Computed values

* bare β-Si3N4(10-10), etch step *NH + HBr(g) → Br (on 1 Si) + *NH-H (HBr splitting its H-Br bond; once the site has reacted with 1 HBr), 1.32 nm² cell: r2SCAN+rVV10 theoretical initial thin-slab band gap including surface states 2.07 eV, theoretical transition-state bandgap of the thin slab with surface states 2.05 eV
* (100)-oriented Si0.5Ge0.5 with a 2×1 surface whose dimer atoms each carry one Cl, etch step (*Ge)2SiCl2 + HCl(g) → (*Ge)SiCl3 + *GeH (HCl breaking the Si-Ge back bond; once the site has reacted with 1 HCl), at the Si atom initially bonded to two Cl (2.05, 2.07 Å) and two Ge (2.40, 2.41 Å), 2.41 Å bond cleaved, 1.22 nm² surface cell: r2SCAN+rVV10 (remark: includes the strain of a crowded layer; its k-points omit Γ, so the gap may be too wide; one random arrangement of the alloy; other bonds change too) theoretical E_gap (thin slab, incl. surface states, products adsorbed) 1.11 eV
* F-terminated α-quartz SiO2(0001) (9.7 F/nm²), etch step (*O)SiF3 + HF(g) + H2O(g) → *OH + H2O(g) + SiF4(g) (HF breaking the last Si-O back bond, with H2O as the proton's relay; once the site has reacted with 1 HF), computational cell spanning 1.44 nm² in the surface plane: HSE06-D3(BJ)//r2SCAN+rVV10 (remark: one edge is a state of the slab's back) theoretical initial thin-slab band gap including surface states 7.73 eV, E_HOMO (slab, before reaction, vs. vacuum) -10.2 eV, lowest unoccupied orbital energy of the initial slab on the absolute vacuum scale -2.46 eV, theoretical thin-slab E_gap incl. surface states after reaction and desorption of any volatile product 7.66 eV, E_HOMO − E_vac of the slab (after the step, any gaseous product desorbed) -9.96 eV, E_LUMO − E_vac of the slab (after the step, any gaseous product desorbed) -2.30 eV
* F-Si(111) surface with each top Si atom singly terminated, etch step (*Si)2SiF2 + HCl(g) → (*Si)SiClF2 + *SiH (HCl breaking the Si-Si back bond; once the site has reacted with 1 F2), computational cell spanning 1.15 nm² in the surface plane: HSE06-D3(BJ)//r2SCAN+rVV10 (remark: an adsorbed atom starts beneath the surface; its k-points omit Γ, so the gap may be too wide; other bonds change too) theoretical E_gap (thin slab, incl. surface states, products adsorbed) 1.91 eV
* H-Ge(111) surface with each top Ge atom singly terminated, etch step (*Ge)3GeH + HF(g) + H2O(g) → (*Ge)2GeHF + *GeH + H2O(g) (HF breaking the Ge-Ge back bond, with H2O as the proton's relay), computational cell spanning 1.25 nm² in the surface plane: HSE06-D3(BJ)//r2SCAN+rVV10 (remark: its k-points omit Γ, so the gap may be too wide) theoretical initial thin-slab band gap including surface states 1.82 eV, E_HOMO (slab, before reaction, vs. vacuum) -4.86 eV, lowest unoccupied orbital energy of the initial slab on the absolute vacuum scale -3.04 eV, theoretical transition-state bandgap of the thin slab with surface states 1.78 eV, theoretical thin-slab E_gap incl. surface states after reaction and desorption of any volatile product 1.88 eV, E_HOMO − E_vac of the slab (after the step, any gaseous product desorbed) -5.12 eV
* strained H:Si(001)-2×1 (ε_∥ = −3.0%), neutral Pb atom on Si's site, calculated in a cell of 2.22 square nanometers: HSE06-D3(BJ)//r2SCAN+rVV10 (remark: its k-points omit Γ, so the gap may be too wide) theoretical gap of the thin slab with its surface states (with Pb in the top atomic layer) 1.55 eV, highest occupied level of the slab (with Pb in the top atomic layer, relative to vacuum) -5.12 eV, lowest unoccupied level of the slab (with Pb in the top atomic layer, relative to vacuum) -3.57 eV, theoretical gap of the thin slab with its surface states (with Pb in the second atomic layer) 1.55 eV, highest occupied level of the slab (with Pb in the second atomic layer, relative to vacuum) -5.10 eV, lowest unoccupied level of the slab (with Pb in the second atomic layer, relative to vacuum) -3.55 eV
* GaN(10-10) with coadsorbed OH (one on each surface Ga) and H (one on each surface N), etch step *Ga + *OH + HBr(g) → *Ga-Br + H2O(g) (HBr turning OH into H2O), computational cell spanning 0.99 nm² in the surface plane: HSE06-D3(BJ)//r2SCAN+rVV10 (remark: the saddle covers only a later part of the step) theoretical transition-state bandgap of the thin slab with surface states 3.82 eV